Calculated properties

r2SCAN+rVV10 run on single Mg atom on a pristine 2D InSe sheet, one monolayer thick and freestanding, in its most strongly bound position (remark: a lower state that displaces an atom of the sheet isn't counted) finished: distance from the sheet's mid-plane = 3.75 Å
harmonic transition-state theory on r2SCAN+rVV10//rev-vdW-DF2 run on reaction Ni(tmeda)Cl* + AlH(CH3)2Cl* → NiH(tmeda)Cl* + Al(CH3)2Cl* on Al-terminated NiAl(100), tmeda: tetramethylethylenediamine (remark: the same calculation in rev-vdW-DF2 missed its lab check on barriers; the barrier may be far too high, as the path may not begin at the reactant's lowest pose; no saddle, as the path falls straight to the products) finished: log10 of the site-normalized backward rate constant in s⁻¹ at unit coverages, 300 °C = 6.8
r²SCAN run on magnesium at the coincidence-lattice interface of iridium (111) with the (0001) face of β-phase Si3N4, substituting at the Ir site of greatest compression, areal density one solute per 1.60 nm², 25:3 cell matching, rotation angle 30°, Si3N4 in-plane strains of 3.2% and 3.2% (remark: not checked against measurements; an idealized interface, with no sites tried inside the Si3N4) finished: E_seg relative to a substitutional site in bulk Ir (negative if bound) = 0.46 eV
binary-encounter-Bethe (BEB) theory on Hartree-Fock orbitals with an ωB97M-V threshold run on gaseous BMe3(SMe2), name: (dimethyl sulfide)trimethylboron (remark: this method missed its lab check) finished: peak total electron-impact ionisation cross-section = 20.4 Å²